DFT results

Mo((CH3)3CN)2(C2H5)Cl adsorbed on Mo(110); rev-vdW-DF2 (remark: a bond is so stretched that an adsorbate may be little more than its pieces; some starts fell apart, so it may be short-lived); net Bader charge of the adsorbate -1.52 e; work function change upon adsorption at one adsorbate per 1.75 nm² -0.98 eV; upper end of the adsorbate's harmonic vibrational spectrum 3025 cm^-1
SiBr₄ on H-precovered Ru(0001) at one monolayer, H in fcc hollows, molecular adsorbate, areal density 0.99 nm⁻²; r²SCAN+rVV10; net Bader charge of the adsorbate 0.00 e; adsorbate-induced work-function shift, Δφ -0.13 eV